Calculated properties

Y₆ScIn₅ [#71]
functional: r2SCAN
principal component of the electric field gradient at the scandium site: 1.01 ×10²¹ V/m²
η of the EFG at Sc: 0.75
magnitude of the Sc quadrupole coupling constant: 5.35 MHz
highest nuclear quadrupole resonance frequency of scandium: 1.08 MHz